Cu4HfZrSe6 [Pm], +0.8% uniaxial strain along [010] | rev-vdW-DF2 | energy relative to the unstrained structure 0.438 meV atom⁻¹ | σ (uniaxial, tension positive) 0.826 GPa
Ru6Al5Ga3 [Pm] | DFT-PBEsol | enthalpy of formation -0.39 eV per atom